Simulation summary

* monoclinic KRhBr₄ (C2/c): r2SCAN+rVV10 splitting of the top two valence bands 0.00 eV
* orthorhombic Cu₈SiS₆ (Pmn2₁): r²SCAN splitting of the top two valence bands 0.11 eV
* monoclinic TlH₅P₂O₈ (C2/c): r²SCAN splitting of the top two valence bands 0.00 eV
* rhombohedral Na₂PbCl₆ (R3̄): r2SCAN+rVV10 splitting of the top two valence bands 0.07 eV
* monoclinic Sc₂Hf₂O₇ (C2/m): r²SCAN splitting of the top two valence bands 0.12 eV
* BaNb2N4 (Cc): r²SCAN splitting of the top two valence bands 0.09 eV
* tetragonal K₂BaPa₂O₇ (I4/mmm): r²SCAN splitting of the top two valence bands 0.11 eV
* monoclinic Rb₃Mg₂PaSe₆ (C2/m): r2SCAN+rVV10 splitting of the top two valence bands 0.17 eV